{"formula": "α-gallium(III) nitride", "case": "Rh(i), net spin 1 μB at charge +2 and 2 μB at charge +1", "xc": "DD-r²SCAN", "transition level above valence band (+2/+1) [eV]": 1.56, "transition level below conduction band (+2/+1) [eV]": 2.13}
{"formula": "dangling bond on oxygen bridging two aluminum atoms, with hydrogen introduced, near the interface of an amorphous Al2O3 film on a single layer of MoS2", "case": "1.2 Å into the amorphous Al2O3 from interface 1", "xc": "r²SCAN+rVV10", "remark": "one site in one model; shallow levels aren't counted; a lower structure may be missing", "stable charge across the gap of monolayer MoS2 [e]": 0.00}
{"formula": "amorphous Si3N4 surface with 4.3 NH2 nm⁻² and 4.3 NH nm⁻²", "case": "reaction N-H* + MoO2Cl2 → N-MoO2Cl* + HCl at a full inhibitor layer of CF3COOH (bound by CF3COOH + NH2* → C2O2F3* + NH3; 3.4 per nm²), 1.16 nm² cell", "xc": "r²SCAN+rVV10", "remark": "one patch of a glass that a learned potential made; the slab has a lower form", "Bader charge of the reacting N atom at the transition state [e]": -2.01, "Bader charge of the reacting H atom at the transition state [e]": 0.40, "Bader charge of the reacting Mo atom at the transition state [e]": 2.51, "Bader charge of the reacting Cl atom at the transition state [e]": -0.45}
{"formula": "NH3* → NH2* + H* on Mo(110) precovered with 2.7 CH2CHCH2/nm²", "case": "1.12 nm² cell", "xc": "rev-vdW-DF2", "remark": "not checked against measurements", "reaction energy (each species adsorbed separately) [eV]": -0.96}
{"formula": "the reaction CH3NHCH* → CH3NHC* + H* on Ni-terminated δ-Ni2Si(100) (axes b < a < c)", "xc": "harmonic transition-state theory on optB88-vdW//rev-vdW-DF2", "remark": "the same calculation in rev-vdW-DF2 missed its lab check on barriers", "log10 of the forward rate constant in s⁻¹ (200 °C)": 6.9, "log10 of the forward rate constant in s⁻¹ (300 °C)": 8.2, "log10 of the forward rate constant in s⁻¹ (400 °C)": 9.1, "log10 of the backward rate constant in s⁻¹ (300 °C, per site at unit coverages)": 11.1}
{"formula": "α-cristobalite SiO2(101) with 4.9 Q³ silanols/nm²", "case": "surface O atom (bonded to H and Si, and to Hf of the adsorbate; level with the adsorbate-free surface's top heavy atom) beside the adsorbed product of the step O-Hf(NEtMe)3* + MeNH2 → O-Hf(NHMe)(NEtMe)2* + HNEtMe (earlier: Hf(NEtMe)4 binds at O-H and loses NEtMe as HNEtMe), coverage 0.61 per nm²", "xc": "r²SCAN on r²SCAN+rVV10 geometries", "remark": "the product may have lower forms", "Bader charge of O (ground state) [e]": -1.50, "Bader charge of O (with the core hole, counting its charge) [e]": -0.96}
{"formula": "polar Pca2₁ phase of Hf0.5Zr0.5O2 with 6.25 cat.% Ge and 6.25 cat.% Ti", "case": "stress-free, one quasi-random Hf14Zr14Ge2Ti2O64 cell, single domain, axis 1 the long one and 3 along the polarization as counted from fluorite", "xc": "r²SCAN+rVV10", "remark": "not checked against measurements; functionals disagree widely", "piezoelectric constant d33,f of a clamped film (along c) [pm/V]": -6.02}
{"formula": "amorphous ternary oxide containing indium and gallium in a mole ratio of 3 to 1", "case": "O atom (neighbours Ga at 1.86 Å (which has 4 O), In at 2.20 Å (5 O), In at 2.20 Å (6 O), In at 2.25 Å (5 O)), defect-free, quenched sample 4, 1 eV broadening, energy scale calibrated to ZnO's measured peak", "xc": "LAK with a full core hole on r²SCAN geometries", "remark": "such values missed their lab check; a learned potential made the glass", "onset of the O K-edge absorption (where the cross-section reaches 0.25 Mb) [eV]": 532.15, "centroid of the O K-edge absorption (over 528 to 548 eV) [eV]": 538.25, "peak energy of the O K-edge absorption (1st of 2 peaks) [eV]": 534.4, "peak energy of the O K-edge absorption (2nd of 2 peaks) [eV]": 538.9}
{"formula": "gas-phase ion-pair formation e⁻ + GaMe(NHtBu) → GaMe⁺ + NHtBu⁻ + e⁻", "xc": "B2GP-PLYP-D3(BJ)//ωB97X-D3(BJ)", "remark": "not checked against measurements", "thermochemical threshold energy at 0 K [eV]": 8.98}
{"formula": "4H-carborundum", "case": "Pt(Si), on the 2b site with 4 C neighbours at a mean 1.89 Å", "xc": "r²SCAN with HSE06 band edges", "highest stable charge [e]": 2, "lowest stable charge [e]": -2}
{"formula": "water-induced Si–Ge bond scission in aqueous Si(GeH3)F2-GeH3 (a molecular model of SiGe)", "case": "3 further explicit waters, in pure water, associative path", "xc": "PBE0-D3(BJ)/SMD//B3LYP-D4", "remark": "this method missed its lab check; the change with temperature is unreliable; ωB97M-V's barriers for Ge and SiGe are far above those from measured etch rates", "log10 of the Eyring rate per bond in s⁻¹ (80 °C, in pure water)": 2.4, "log10 of the Eyring rate per bond in s⁻¹ (160 °C, in pure water)": 2.8}
{"formula": "amorphous Al2O3 network", "case": "reaction Al-O + H2O → Al-OH + H-O of one molecule with one Al-O bond, lowest found in a search over such bonds", "xc": "rev-vdW-DF2 on r²SCAN+rVV10 geometries", "remark": "the same calculation in r2SCAN+rVV10 missed its lab check on reaction energies; a learned potential made the glass; the search is unsure in glasses with a metal; the attacked bond doesn't fully break; includes a lasting rearrangement of the glass", "reaction energy (from the free gas and the empty glass, negative if favourable) [eV]": -0.57}
{"formula": "low-density amorphous InGaZnO4 (5.24 g/cm³)", "case": "Zn atom (bonded to 5 O; 3.95 Å from the defect) at an O vacancy holding one H (charge -1; as H on metal; the missing O was bonded to 2 In, 1 Ga and 1 Zn; nearest metals Zn at 1.8 Å, Ga at 1.9 Å, In at 2.0 Å, In at 2.6 Å and In at 3.8 Å)", "xc": "HSE06 on r²SCAN geometries", "remark": "such values missed their lab check; a learned potential made the glass; it may ionize in a larger cell; metals trap two of the electrons, and in HSE06 such forms are almost never as stable as charge +1", "quadrupole coupling C_Q of ⁶⁷Zn [MHz]": 8.8}
{"formula": "TiSi2", "sg": "Fddd", "case": "Pd on Ti's site", "xc": "r2SCAN", "remark": "not checked against measurements", "solution energy (against bulk Pd and bulk Ti) [eV]": 1.70}
{"formula": "gaseous Pt(MeCp)Me", "case": "name: methyl(methylcyclopentadienyl)platinum", "xc": "PBE0-D3(BJ)//ωB97X-D3(BJ)", "remark": "not checked against measurements; lacks the spin-orbit correction", "anion vertical detachment energy (the anion is rearranged) [eV]": 2.18}
{"formula": "(10-10)-oriented AlN whose outermost Al atoms each carry one NH2 and whose outermost N atoms each carry one H", "case": "surface N atom (bonded to 3 Al, and to Hf of the adsorbate; 1.8 Å below the adsorbate-free surface's top heavy atom) beside the adsorbed product of the step N-H* + N-Hf(NH2)3* → (N)2Hf(NH2)2* + NH3 (earlier: HfCl4 binds at N-H and loses Cl as HCl, then NH3 replaces the grafted group's Cl with NH2, releasing HCl (three times)), coverage 1.08 per nm²", "xc": "PBEsol ΔSCF on r²SCAN+rVV10 geometries", "remark": "its lab check passed, but had no case like this; the product may have lower forms", "core-level N 1s binding energy (from the vacuum level of the adsorbate-free surface, calibrated to one measured line) [eV]": 400.70, "core-level N 1s binding-energy shift (relative to the substrate's own line) [eV]": -0.24}
{"formula": "an extra Ru atom in organosilicate glass (SiCOH) with one methyl group to three Si", "case": "charge +1, mean over cells", "xc": "r2SCAN", "remark": "not checked against measurements; the glass is a bond-switching model", "barrier to migrate 10 Å from its lowest site [eV]": 0.63}
{"formula": "cleavage of the LaF–O bond in gas-phase LaOF", "xc": "CCSD(T)//ωB97X-D3(BJ)", "remark": "not checked against measurements", "bond dissociation energy at 0 K [eV]": 7.34}
{"formula": "pseudomorphic tungsten on a bare ZrN (100) surface", "case": "3 monolayers", "xc": "r²SCAN+rVV10", "work function [eV]": 4.12, "shortest distance from the first layer to substrate N [Å]": 2.12, "Bader charge per atom of the first layer [e]": -0.02, "magnitude of the top layer's Hirshfeld spin moment per atom [μB]": 0.67, "top layer's d-band centre relative to the Fermi level [eV]": 0.04}
{"formula": "OSG network (SiCOH) of composition Si27C18O45H54 with 1.5 silicon atoms per CH3 group", "case": "one Cl2 molecule, at one cell's bottleneck, centred 1.74 Å from the nearest atom of the undisturbed glass, closest contact Cl to H 2.47 Å, at the transition state", "xc": "r²SCAN+rVV10", "remark": "the glass is a bond-switching model; for the intact gas, which may also react with the glass; what the saddle joins is unconfirmed; a lower path may be missing; the top is approximate, as no saddle converged", "Bader charge of the molecule [e]": -0.01, "bond length in the molecule [Å]": 1.973, "largest displacement of an atom of the glass [Å]": 1.97, "strain energy of the glass [eV]": 0.56}
{"formula": "HfSiO4", "sg": "I41/amd", "case": "Si on Hf's site, charge -2, atom: O with 2 Si at 1.63 to 1.91 Å and 1 Hf at 2.22 Å, 1.9 Å from the defect", "xc": "r2SCAN", "Bader charge of O (ground state) [e]": -1.58, "change in the Bader charge of O (from the perfect crystal) [e]": -0.10}
{"formula": "In-Ga-Zn oxide (amorphous, 2:2:1 metal atomic ratio)", "case": "O atom (neighbours Ga at 1.84 Å (which has 4 O), Ga at 1.90 Å (5 O), In at 2.34 Å (6 O)), defect-free, quenched sample 1, 1 eV broadening, energy scale calibrated to ZnO's measured peak", "xc": "LAK with a full core hole on r²SCAN geometries", "remark": "not checked against measurements; a learned potential made the glass", "peak cross-section of the O K-edge absorption (1st of 2 peaks) [Mb]": 1.09, "peak cross-section of the O K-edge absorption (2nd of 2 peaks) [Mb]": 1.02}
{"formula": "Ta substituting for one Rh atom in the first layer of the Rh(100) surface", "xc": "rev-vdW-DF2", "height of Ta above the clean surface's top atoms [Å]": 0.04, "displacement of Ta from the lattice site [Å]": 0.04, "distance from Ta to the nearest Rh [Å]": 2.64, "Bader charge of Ta [e]": 1.25, "largest displacement of a host atom [Å]": 0.04}
{"formula": "bare Pt(111)", "case": "etch step CH3Cl(g) → CH3 (on 1 Pt) + Cl (on 3 Pt) (CH3Cl breaking its C-Cl bond), 1.07 nm² cell", "xc": "RPBE//r²SCAN+rVV10", "remark": "not checked against measurements; its electronic state is in doubt", "activation barrier (from the adsorbed state) [eV]": 1.44, "transition-state energy (relative to the separated reactants) [eV]": 1.65, "reverse barrier [eV]": 1.85, "overall barrier (largest rise from any state to a later one) [eV]": 1.65}
{"formula": "gaseous HfCp2⁺", "case": "cation of: bis(cyclopentadienyl)hafnium", "xc": "ωB97M-V//ωB97X-D3(BJ)", "ground-state spin multiplicity": 2}
{"formula": "elementary step HCHO* → HCO* + H* at the Al/Ir-terminated (110) surface of IrAl", "xc": "rev-vdW-DF2", "C-H distance in the transition state (breaking bond) [Å]": 1.16, "magnitude of the transition state's imaginary frequency (rigid slab) [cm-1]": 193, "net Bader charge on the adsorbate in the transition state [e]": -0.83, "zero-point correction to the forward barrier [eV]": -0.09}
{"formula": "a free-standing (101) film of 4 cation layers cut from polar orthorhombic (Pca21) ZrO2", "case": "polar axis c, with 1 × (F⁻ added on the positive face and O replaced by F on the negative face) per 37 Å² cell", "xc": "r²SCAN+rVV10", "remark": "not checked against measurements", "change from the bulk in the spacing between cation layers 1 and 2 (counted from the polarization's positive face) [%]": -12.0, "change from the bulk in the spacing between cation layers 2 and 3 (counted from the polarization's positive face) [%]": 9.6, "change from the bulk in the spacing between cation layers 3 and 4 (counted from the polarization's positive face) [%]": -12.4}
{"formula": "dissociation of adsorbed SiH2Cl into adsorbed SiHCl and adsorbed H on the Ru/Si-terminated (110) surface of CsCl-type RuSi", "xc": "rev-vdW-DF2", "remark": "this method missed its lab check", "activation barrier from the adsorbed reactant [eV]": 0.52}
{"formula": "In-Ga-Zn oxide (amorphous, 3:2:1 metal atomic ratio)", "case": "O atom (bonded to 1 In, 1 Ga and 1 Zn; 3.07 Å from the defect) at an O vacancy holding one H (charge +1; as H on metal; the missing O was bonded to 3 In and 1 Ga; nearest metals In at 1.9 Å, In at 2.2 Å, In at 2.6 Å, Ga at 2.7 Å and In at 3.8 Å)", "xc": "LAK on r²SCAN geometries", "remark": "such values missed their lab check; a learned potential made the glass", "quadrupole coupling C_Q of ¹⁷O [MHz]": 5.05}
{"formula": "Ta4N5", "sg": "I4/m", "case": "r2SCAN structure", "xc": "PBEsol", "ballistic conductance per area (across the (001) plane) [×10¹⁵ S/m²]": 0.760, "ballistic conductance per area (across the (100) plane) [×10¹⁵ S/m²]": 0.265, "ballistic conductance per area (across the (110) plane) [×10¹⁵ S/m²]": 0.276, "ballistic conductance per area (across the (101) plane) [×10¹⁵ S/m²]": 0.694, "ballistic conductance per area (across the (111) plane) [×10¹⁵ S/m²]": 0.644}
{"formula": "Al-terminated Al3Ti(110) surface with adsorbed Al(CH3CH(CH2)CH3)F", "xc": "rev-vdW-DF2", "shortest bond from adsorbate Al to surface Ti [Å]": 2.69, "shortest bond from adsorbate Al to surface Al [Å]": 2.79, "shortest bond from adsorbate F to surface Al [Å]": 1.88, "Al-C bond length within the adsorbate [Å]": 1.98, "C-C bond length within the adsorbate [Å]": 1.53, "Al-F bond length within the adsorbate [Å]": 1.88}
{"formula": "the gas-phase reaction GaH2(OSiMe3) → GaH2 + OSiMe3", "xc": "a collision-limit estimate on ωB97M-V//PBE0-D3(BJ)", "remark": "not checked against measurements", "log10 of an upper bound on the high-pressure rate constant in s⁻¹ (200 °C)": -32.3, "log10 of an upper bound on the high-pressure rate constant in s⁻¹ (300 °C)": -23.5, "log10 of an upper bound on the high-pressure rate constant in s⁻¹ (400 °C)": -17.2}